According to r²SCAN+rVV10, Ba3SbBO3 (P6_3/mmc, hexagonal) has an electron effective mass m_n* (density of states) of 2.3 mₑ, an effective density of states at the conduction band edge at 300 K of 8.8e+19 cm⁻³, an energy offset of the second conduction band from the first of 0.00 eV, an effective hole mass of 0.72 mₑ, a hole DOS effective mass of 3.0 mₑ and an effective density of states in the valence band at 300 K of 1.3e+20 cm⁻³. According to DFT (r2SCAN), TlBa3RhO6 (R-3c, rhombohedral) has an electron effective mass m_n* (density of states) of 0.60 mₑ, an effective density of states at the conduction band edge at 300 K of 1.2e+19 cm⁻³, an energy offset of the second conduction band from the first of 0.45 eV, an effective hole mass of 3.4 mₑ, a hole DOS effective mass of 7.4 mₑ and an effective density of states in the valence band at 300 K of 5e+20 cm⁻³. According to DFT (r2SCAN), K2UTiS6 (Cm, monoclinic) has an electron effective mass m_n* (density of states) of 5.0 mₑ, an effective density of states at the conduction band edge at 300 K of 2.8e+20 cm⁻³, an energy offset of the second conduction band from the first of 0.01 eV, an effective hole mass of 0.71 mₑ, a hole DOS effective mass of 2.2 mₑ and an effective density of states in the valence band at 300 K of 8e+19 cm⁻³. At the DFT (r2SCAN) level, KAgP2O6 (P2_1/c, monoclinic) shows an electron effective mass m_n* (density of states) of 0.55 mₑ, an effective density of states at the conduction band edge at 300 K of 1e+19 cm⁻³, an energy offset of the second conduction band from the first of 0.64 eV, an effective hole mass of 15 mₑ, a hole DOS effective mass of 13 mₑ and an effective density of states in the valence band at 300 K of 1.2e+21 cm⁻³. At the DFT (r2SCAN) level, Fr4PtS (P4/mmm, tetragonal) shows an electron effective mass m_n* (density of states) of 0.34 mₑ, an effective density of states at the conduction band edge at 300 K of 4.9e+18 cm⁻³, an energy offset of the second conduction band from the first of 1.65 eV, an effective hole mass of 6.6 mₑ, a hole DOS effective mass of 12 mₑ and an effective density of states in the valence band at 300 K of 1.1e+21 cm⁻³. At the DFT (r2SCAN) level, PbZn2F6 (P-31m, trigonal) shows an electron effective mass m_n* (density of states) of 0.58 mₑ, an effective density of states at the conduction band edge at 300 K of 1.1e+19 cm⁻³, an energy offset of the second conduction band from the first of 2.09 eV, an effective hole mass of 1.4 mₑ, a hole DOS effective mass of 2.1 mₑ and an effective density of states in the valence band at 300 K of 7.7e+19 cm⁻³. According to DFT (r2SCAN), Pa2N3H (C2/m) has an electron effective mass m_n* (density of states) of 8.3 mₑ, an effective density of states at the conduction band edge at 300 K of 6e+20 cm⁻³, an energy offset of the second conduction band from the first of 0.17 eV, an effective hole mass of 1.1 mₑ, a hole DOS effective mass of 2.0 mₑ and an effective density of states in the valence band at 300 K of 7e+19 cm⁻³. At the r²SCAN+rVV10 level, C6H15AgF6N3P (P-1, triclinic) shows an electron effective mass m_n* (density of states) of 1.8 mₑ, an effective density of states at the conduction band edge at 300 K of 6e+19 cm⁻³, an energy offset of the second conduction band from the first of 0.54 eV, an effective hole mass of 2.7 mₑ, a hole DOS effective mass of 6.5 mₑ and an effective density of states in the valence band at 300 K of 4.1e+20 cm⁻³. At the r²SCAN+rVV10 level, Zn3I2Cl4 (P-4m2, tetragonal) shows an electron effective mass m_n* (density of states) of 0.38 mₑ, an effective density of states at the conduction band edge at 300 K of 5.9e+18 cm⁻³, an energy offset of the second conduction band from the first of 0.65 eV, an effective hole mass of 0.90 mₑ, a hole DOS effective mass of 3.7 mₑ and an effective density of states in the valence band at 300 K of 1.8e+20 cm⁻³. According to r²SCAN+rVV10, C5H11Cl2NO2PtS (P1) has an electron effective mass m_n* (density of states) of 11 mₑ, an effective density of states at the conduction band edge at 300 K of 9.6e+20 cm⁻³, an energy offset of the second conduction band from the first of 0.05 eV, an effective hole mass of 10 mₑ, a hole DOS effective mass of 8.4 mₑ and an effective density of states in the valence band at 300 K of 6.1e+20 cm⁻³. At the r²SCAN+rVV10 level, C9H14Cl2OTi (P2_1, monoclinic) shows an electron effective mass m_n* (density of states) of 12 mₑ, an effective density of states at the conduction band edge at 300 K of 1.1e+21 cm⁻³, an energy offset of the second conduction band from the first of 0.00 eV, an effective hole mass of 9.7 mₑ, a hole DOS effective mass of 8.2 mₑ and an effective density of states in the valence band at 300 K of 5.9e+20 cm⁻³. At the DFT (r2SCAN) level, Ag5Al2F12 (C2/m, monoclinic) shows an electron effective mass m_n* (density of states) of 8.6 mₑ, an effective density of states at the conduction band edge at 300 K of 6.4e+20 cm⁻³, a gap to the next-higher conduction band in the same spin channel of 1.32 eV, an effective hole mass of 16 mₑ, a hole DOS effective mass of 9.5 mₑ and an effective density of states in the valence band at 300 K of 7.4e+20 cm⁻³. At the DFT (r2SCAN) level, K7SrBi2B15O30 (R32, rhombohedral) shows an electron effective mass m_n* (density of states) of 0.84 mₑ, an effective density of states at the conduction band edge at 300 K of 1.9e+19 cm⁻³, an energy offset of the second conduction band from the first of 0.71 eV, an effective hole mass of 1.5 mₑ, a hole DOS effective mass of 1.6 mₑ and an effective density of states in the valence band at 300 K of 5.3e+19 cm⁻³. According to r²SCAN+U, NaBaMoF6 (P312, trigonal) has an electron effective mass m_n* (density of states) of 0.35 mₑ, an effective density of states at the conduction band edge at 300 K of 5.3e+18 cm⁻³, a gap to the next-higher conduction band in the same spin channel of 0.90 eV, an opposite-spin CB edge relative to the overall CB minimum of 0.23 eV, a hole DOS effective mass of 28 mₑ and an effective density of states in the valence band at 300 K of 3.7e+21 cm⁻³. According to r²SCAN+U+rVV10, VI3 (C2/c, monoclinic) has an electron effective mass m_n* (density of states) of 19 mₑ, an effective density of states at the conduction band edge at 300 K of 2e+21 cm⁻³, a gap to the next-higher conduction band in the same spin channel of 0.00 eV, an effective hole mass of 1.2 mₑ, a hole DOS effective mass of 1.8 mₑ and an effective density of states in the valence band at 300 K of 6.3e+19 cm⁻³. At the r²SCAN+rVV10 level, Rb2KLaBr6 (P2_1/c, monoclinic) shows an electron effective mass m_n* (density of states) of 37 mₑ, an effective density of states at the conduction band edge at 300 K of 5.7e+21 cm⁻³, an energy offset of the second conduction band from the first of 0.00 eV, an effective hole mass of 13 mₑ, a hole DOS effective mass of 14 mₑ and an effective density of states in the valence band at 300 K of 1.4e+21 cm⁻³.